Computed values

According to harmonic transition-state theory on RPBE//rev-vdW-DF2, the reaction Mo((CH3)3CN)* → Mo(CH3C(CH2)(CH3)N)* + H* on Mo/Si-terminated tetragonal MoSi2(110) (remark: the barrier may be too low, as DFT didn't follow the whole path) has a decadic logarithm of the forward rate coefficient in s⁻¹ at 200 °C of -0.3, a decadic logarithm of the forward rate coefficient in s⁻¹ at 300 °C of 1.9, a decadic logarithm of the forward rate coefficient in s⁻¹ at 400 °C of 3.5 and a lg(k_rev/s⁻¹) at 300 °C, site-normalised, unit coverages of 7.8.
According to harmonic transition-state theory on RPBE//rev-vdW-DF2, the reaction Mo(CH2CHCH2)* → Mo* + CH2CHCH2* on Mo(110) has a decadic logarithm of the forward rate coefficient in s⁻¹ at 200 °C of 7.0, a decadic logarithm of the forward rate coefficient in s⁻¹ at 300 °C of 8.0, a decadic logarithm of the forward rate coefficient in s⁻¹ at 400 °C of 8.6 and a lg(k_rev/s⁻¹) at 300 °C, site-normalised, unit coverages of 6.2.
At the harmonic transition-state theory on RPBE//rev-vdW-DF2 level, the reaction Ir(MeCp)* + H* → Ir* + MeCpH* on Ir(111) (MeCpH: 1-methylcyclopentadiene) (remark: the saddle is only one stage's, and another may be higher; a much lower path may exist; DFT didn't follow the whole path) shows a log10(k_f/s⁻¹) at 200 °C, per site at unit coverages of -14.3, a log10(k_f/s⁻¹) at 300 °C, per site at unit coverages of -9.9, a log10(k_f/s⁻¹) at 400 °C, per site at unit coverages of -6.8 and a lg(k_rev/s⁻¹) at 300 °C, site-normalised, unit coverages of 7.8.
At the harmonic transition-state theory on RPBE//rev-vdW-DF2 level, BOC(CH3)(CHC(CH3)(O))* → acac* + B* on the Rh(211) surface (acac: acetylacetonate) shows a decadic logarithm of the forward rate coefficient in s⁻¹ at 200 °C of 4.9, a decadic logarithm of the forward rate coefficient in s⁻¹ at 300 °C of 6.4, a decadic logarithm of the forward rate coefficient in s⁻¹ at 400 °C of 7.5 and a lg(k_rev/s⁻¹) at 300 °C, site-normalised, unit coverages of 5.4.
At the harmonic transition-state theory on rev-vdW-DF2 level, the reaction SiH2I* → SiH2* + I* on Ru/Si-terminated CsCl-type RuSi(110) (remark: this method missed its lab check on barriers; no saddle was found on the path) shows a decadic logarithm of the forward rate coefficient in s⁻¹ at 200 °C of 12.9, a decadic logarithm of the forward rate coefficient in s⁻¹ at 300 °C of 13.0, a decadic logarithm of the forward rate coefficient in s⁻¹ at 400 °C of 13.0 and a lg(k_rev/s⁻¹) at 300 °C, site-normalised, unit coverages of 11.8.
According to harmonic transition-state theory on RPBE//rev-vdW-DF2, SiHOH(ads) → OH(ads) + SiH(ads) on Ru(10-15) (remark: the barrier may be far too high, as the path may not begin at the reactant's lowest pose) has a decadic logarithm of the forward rate coefficient in s⁻¹ at 200 °C of 2.8, a decadic logarithm of the forward rate coefficient in s⁻¹ at 300 °C of 4.4, a decadic logarithm of the forward rate coefficient in s⁻¹ at 400 °C of 5.6 and a lg(k_rev/s⁻¹) at 300 °C, site-normalised, unit coverages of -0.8.
At the harmonic transition-state theory on r2SCAN+rVV10//rev-vdW-DF2 level, the reaction Al(CH3CH(CH2)CH3)(Cp)* → Al(CH3CH(CH2)CH3)* + (Cp)* on Al-terminated RuAl(100) (remark: the same calculation in rev-vdW-DF2 missed its lab check on barriers) shows a decadic logarithm of the forward rate coefficient in s⁻¹ at 200 °C of 5.2, a decadic logarithm of the forward rate coefficient in s⁻¹ at 300 °C of 6.8, a decadic logarithm of the forward rate coefficient in s⁻¹ at 400 °C of 7.9 and a lg(k_rev/s⁻¹) at 300 °C, site-normalised, unit coverages of 10.3.
According to harmonic transition-state theory on optB88-vdW//rev-vdW-DF2, the carbon-depositing step CNH2* → NH2* + C* on aluminum-terminated Al3Ta(110) (remark: the same calculation in rev-vdW-DF2 missed its lab check on barriers) has a decadic logarithm of the forward rate coefficient in s⁻¹ at 200 °C of 6.3, a decadic logarithm of the forward rate coefficient in s⁻¹ at 300 °C of 7.5 and a decadic logarithm of the forward rate coefficient in s⁻¹ at 400 °C of 8.4.
At the harmonic transition-state theory on rev-vdW-DF2 level, C6* chain scission to CCCCC* and C* over Al-terminated Al3Ti(110) (chain-C6: a chain of bare carbon atoms) (remark: this method missed its lab check on barriers; the barrier may be too low, as DFT didn't follow the whole path) shows a decadic logarithm of the forward rate coefficient in s⁻¹ at 200 °C of -0.1, a decadic logarithm of the forward rate coefficient in s⁻¹ at 300 °C of 2.1, a decadic logarithm of the forward rate coefficient in s⁻¹ at 400 °C of 3.7 and a lg(k_rev/s⁻¹) at 300 °C, site-normalised, unit coverages of 5.2.
According to harmonic transition-state theory on optB88-vdW//rev-vdW-DF2, the reaction Mo((CH3)3CN)2N* → Mo((CH3)3CN)2* + N* on Mo/N-terminated β-Mo2N(001) (remark: the same calculation in rev-vdW-DF2 missed its lab check on barriers; the program warned about an electronic state) has a decadic logarithm of the forward rate coefficient in s⁻¹ at 200 °C of 7.2, a decadic logarithm of the forward rate coefficient in s⁻¹ at 300 °C of 8.3, a decadic logarithm of the forward rate coefficient in s⁻¹ at 400 °C of 9.1 and a lg(k_rev/s⁻¹) at 300 °C, site-normalised, unit coverages of 1.9.
At the harmonic transition-state theory on optB88-vdW//rev-vdW-DF2 level, the elementary step CH3CHCH3* → CH3CCH3* + H* at the Co/Si-terminated (100) surface of CoSi (remark: the same calculation in rev-vdW-DF2 missed its lab check on barriers) shows a decadic logarithm of the forward rate coefficient in s⁻¹ at 200 °C of 8.4, a decadic logarithm of the forward rate coefficient in s⁻¹ at 300 °C of 9.2, a decadic logarithm of the forward rate coefficient in s⁻¹ at 400 °C of 9.8 and a lg(k_rev/s⁻¹) at 300 °C, site-normalised, unit coverages of 11.9.
At the harmonic transition-state theory on rev-vdW-DF2 level, Ta(NH2)F5* → TaF5* + NH2* on TaN(10-11) (ε phase, N-term.) (remark: this method missed its lab check on barriers; a bond is so stretched that an adsorbate may be little more than its pieces; the barrier may be far too high, as the path may not begin at the reactant's lowest pose) shows a decadic logarithm of the forward rate coefficient in s⁻¹ at 200 °C of 3.8, a decadic logarithm of the forward rate coefficient in s⁻¹ at 300 °C of 5.7 and a decadic logarithm of the forward rate coefficient in s⁻¹ at 400 °C of 7.0.